crystal  space group  system  theory  remark  result
MgCd2SSe2  P-3m1  -  r2SCAN  without LO-TO splitting  highest phonon wavenumber at q = 0 (without LO–TO splitting) 290 1/cm
TiVO4  Cm  +1% uniaxial strain parallel to [010]  PBE  -  volume per atom 11.9 Å3/atom